Computed values

Q: What does PBEsol give for PbSiGe2 (R3m) (+2.4% uniaxial strain along [0001])?
A: The DOS near EF (about ±0.2 eV) is 0.175 states/eV per atom, the average band velocity magnitude at EF is 6.512 10⁵ m/s, the total energy per atom referenced to zero strain is 4.011 meV per atom and the stress along the uniaxial loading direction (positive for tension) is 1.908 GPa.

Q: What does r2SCAN give for Sr3Ga (Fm-3m)?
A: The DOS near EF (about ±0.2 eV) is 0.730 states/eV per atom and the average band velocity magnitude at EF is 3.881 10⁵ m/s.

Task: estimate the PBE result for hcp elemental cadmium (uniaxial ε_[11-20] = +2.25%, ε⊥ = 0).
Answer: DOS near EF (about ±0.2 eV) 0.321 states/eV per atom, average band velocity magnitude at EF 11.82 10⁵ m/s, total energy per atom referenced to zero strain 1.960 meV per atom and stress along the uniaxial loading direction (positive for tension) 1.173 GPa

Q: What does LAK give for TaMoN (P4/nmm)?
A: The DOS near EF (about ±0.2 eV) is 0.250 states/eV per atom.

Q: What does PBEsol give for HfTa2Ge6 (C222) (-3% biaxial strain in the (100) plane, other dimensions held)?
A: The DOS near EF (about ±0.2 eV) is 0.230 states/eV per atom, the total energy per atom referenced to zero strain is 43.29 meV per atom and the mean in-plane stress σ∥ (positive = tensile) is -15.16 GPa.

Task: estimate the PBE result for fcc aluminium (under 9 GPa).
Answer: DOS near EF (about ±0.2 eV) 0.358 states/eV per atom and average band velocity magnitude at EF 14.65 10⁵ m/s

Task: estimate the r2SCAN result for Ga2PSb (R3m) (-1% biaxial strain in the (0001) plane).
Answer: DOS near EF (about ±0.2 eV) 0.018 states/eV per atom, total energy per atom referenced to zero strain 2.437 meV per atom and mean in-plane stress σ∥ (positive = tensile) -1.544 GPa

Task: estimate the PBE result for a sheet of WSeTe (+1.5% uniaxial strain along a shortest lattice vector).
Answer: DOS near EF (about ±0.2 eV) 0.226 states/eV per atom, total energy per atom referenced to zero strain 1.353 meV per atom and uniaxial stress as force per unit width (positive for tension) 0.946 N/m

Q: What does PBEsol give for PtSeTe (P3m1) (+2.4% uniaxial strain along [11-20], other dimensions held)?
A: The DOS near EF (about ±0.2 eV) is 0.333 states/eV per atom, the total energy per atom referenced to zero strain is 6.587 meV per atom and the stress along the uniaxial loading direction (positive for tension) is 4.024 GPa.

Task: estimate the PBE result for a two-dimensional structure of Pt3Te2 (biaxially strained in plane by +1%) (remark: doubtful).
Answer: DOS near EF (about ±0.2 eV) 0.346 states/eV per atom

Task: estimate the LDA result for SnCd2SeTe2 (P-3m1, No. 164) (with the lattice vectors of SnGe2SeTe2).
Answer: DOS near EF (about ±0.2 eV) 0.178 states/eV per atom

Task: estimate the PBE+rVV10L result for ordered NiGe0.5Si0.5 (Pmc2_1, No. 26).
Answer: DOS near EF (about ±0.2 eV) 0.297 states/eV per atom

Task: estimate the PBE result for hexagonal close-packed zirconium (uniaxial strain ε = -1% along [11-20]).
Answer: DOS near EF (about ±0.2 eV) 1.038 states/eV per atom, average band velocity magnitude at EF 3.269 10⁵ m/s, total energy per atom referenced to zero strain 0.807 meV per atom and stress along the uniaxial loading direction (positive for tension) -1.055 GPa

Task: estimate the r2SCAN result for a two-dimensional structure of HfSnSe2Te2 (with the lattice vectors of HfTiSe2Te2).
Answer: DOS near EF (about ±0.2 eV) 0.246 states/eV per atom

Q: What does PBEsol give for PtNiGeSi (Pm, No. 6) (under 2.5 GPa)?
A: The DOS near EF (about ±0.2 eV) is 0.263 states/eV per atom.

Q: What does PBE give for WNb6 (Fmmm, No. 69) (uniaxial strain ε = +1.2% along [100])?
A: The DOS near EF (about ±0.2 eV) is 1.140 states/eV per atom.